First-principles data

1. ZrMoN2 (P-3m1): DFT-PBEsol volume 10.9 Å³ per atom